| Compound | Symmetry | Case | Theory | Remark | Result |
|---|---|---|---|---|---|
| SrLa2O4 | Fd-3m | Ba substituting for La, 1 in 8 | optB88-vdW | - | net spin moment of the cell 0.957 μB; largest spin moment on one atom 0.142 μB |
| Ra2AsI | R-3m | neutral I interstitial, 28-atom cell | rev-vdW-DF2 | - | net spin moment of the cell 1 μB |
| CaIrO3-type MgSiO3 | - | Re substitutional on Mg, x_Re = 25% | DFT-r2SCAN | - | net spin moment of the cell 1 μB |
| cubic Ni1 O6 Os1 Tl2 | Fm-3m | neutral vacancy on the Tl sublattice, 40 atoms per supercell | DFT-r2SCAN | not the ground state; doubtful: the moment doesn't fit the electron count, so bands are partly filled on this k-mesh | net spin moment of the cell 8.366 μB; largest spin moment on one atom 1.738 μB |
| monoclinic O13 Rb2 Ti6 | C2/m | neutral vacancy on the Ti sublattice (site 2 of 3), 42 atoms per supercell | DFT-r2SCAN | - | net spin moment of the cell 4 μB; largest spin moment on one atom 1.373 μB |
| orthorhombic Ag1 S2 Y1 | P212121 | Zr substitutional on Y, x_Zr = 25% | HSEsol | doubtful | net spin moment of the cell 0.333 μB; largest spin moment on one atom 0.157 μB |
| orthorhombic As2 Ga3 N1 | Pmm2 | neutral vacancy on the N sublattice, 24 atoms per supercell | DFT-r2SCAN | doubtful | net spin moment of the cell 0.338 μB; largest spin moment on one atom 0.041 μB |
| RuAl2 | Fddd | Co substituting for Al, 1 in 16 | PBEsol+U | doubtful: the moment doesn't fit the electron count, so bands are partly filled on this k-mesh | net spin moment of the cell 3.393 μB; largest spin moment on one atom 2.282 μB |
| rhombohedral Cd4 S6 Se1 Zn3 | R3m | neutral vacancy on the Cd sublattice (site 1 of 4), 42 atoms per supercell | r2SCAN+D3(BJ) | doubtful | net spin moment of the cell 0.499 μB; largest spin moment on one atom 0.106 μB |
| orthorhombic Mg2 O3 V1 | Immm | N substitutional on O (site 2 of 2), site fraction 1/18 | DFT-PBEsol | doubtful | net spin moment of the cell 0.001 μB; largest spin moment on one atom 2.046 μB |
| cubic UO2 | - | neutral vacancy on the U sublattice, 24 atoms per supercell | OFR2 | - | net spin moment of the cell 10 μB; largest spin moment on one atom 1.500 μB |
| post-perovskite MgGeO3 | Cmcm | Fe substituting for Ge, 25% Fe | LDA+U | - | net spin moment of the cell 4 μB; largest spin moment on one atom 3.501 μB |
| trigonal Al11 Co1 | P-3m1 | neutral vacancy on the Al sublattice (site 4 of 6), 48 atoms per supercell | HSE12s | doubtful | net spin moment of the cell 6.712 μB |
| trigonal Hf2 S1 Se5 Sn1 | P3m1 | Al substitutional on Sn, site fraction 1/4 | DFT-PBEsol | doubtful | net spin moment of the cell 0.000 μB; largest spin moment on one atom 0.000 μB |
| pyrochlore In2Si2O7 | - | Cr substitutional on Si, site fraction 1/8 | DFT-r2SCAN | - | net spin moment of the cell 2 μB; largest spin moment on one atom 1.796 μB |
| 3R beta-CuCNS | - | vanadium substitutional on Cu, x_V = 25% | HSE12s | - | net spin moment of the cell 4 μB; largest spin moment on one atom 2.946 μB |